Simulation summary

| Formula | Space group | Case | lab value | Functional | Magnetic moment [μB per atom] |
|---|---|---|---|---|---|
| Heusler TiCo2Al | Fm-3m | +1% uniaxial strain along [001] | unstrained TiCo2Al (L2_1 Heusler, Fm-3m): saturation moment per atom 0.185 μB | r²SCAN | 0.25 |
| NdCuGa3 | I4mm | - | - | rMS-RPBEl | 0.66 |